At the GGA-PBEsol level, neutral v(Co) in tetragonal Ti3CoPd2 in P4/mmm, tetragonal (24-atom simulation cell) (remark: doubtful) shows a net spin magnetization integrated over the cell of 1.265 μB.
According to r²SCAN, neutral v(N) (next to 4 Al) in tetragonal GaAl2N3 in I-4m2, tetragonal (54-atom simulation cell) has a net spin magnetization integrated over the cell of 1 μB and a largest single-site spin moment (m_max) of 0.028 μB.
At the BLYP+U level, Bi(Ca) (site 1 of 2) in monoclinic CaMoO4 in C2/m, monoclinic (site fraction 1/4) shows a net spin magnetization integrated over the cell of 1 μB and a largest single-site spin moment (m_max) of 0.375 μB.
At the MGGAC level, neutral Li(i) in rhombohedral ScCr2AlO6 in R3, rhombohedral (40-atom simulation cell) shows a net spin magnetization integrated over the cell of 23 μB and a largest single-site spin moment (m_max) of 2.856 μB.
According to GGA-PBEsol, neutral Li(i) in orthorhombic TiPtSi in Pnma, orthorhombic (24-atom simulation cell) (remark: doubtful) has a net spin magnetization integrated over the cell of 0.262 μB and a largest single-site spin moment (m_max) of 0.051 μB.
At the vdW-DF level, Bi(Mn) in rhombohedral MnZn2WO6 in R3, rhombohedral (site fraction 1/4) (remark: not the ground state) shows a net spin magnetization integrated over the cell of 14.04 μB and a largest single-site spin moment (m_max) of 4.425 μB.
According to optB86b-vdW+U, a neutral Mn vacancy (site 1 of 2) in Mn2O3 in Ia-3 (40-atom cell) has a net spin magnetization integrated over the cell of 57 μB and a largest single-site spin moment (m_max) of 3.965 μB.
At the PBEsol+D3(BJ) level, Ag substituting for Cd (site 2 of 2) in MgCdSe2 in Cm (1 in 8) (remark: doubtful: the moment doesn't fit the electron count, so bands are partly filled on this k-mesh) shows a net spin magnetization integrated over the cell of 0.817 μB and a largest single-site spin moment (m_max) of 0.122 μB.